Simulation summary

With r²SCAN, we obtain for Hf3P(100) surface [I-4, #82] (10.6-Å-thick slab) a surface energy γ of 2.11 J/m².

With HISS, we obtain for La2Ni3Ge(11-20) surface [P-6m2, #187] (6.1-Å-thick slab) (remark: doubtful: it includes the strain energy of another functional's geometry) a surface energy γ of 1.36 J/m².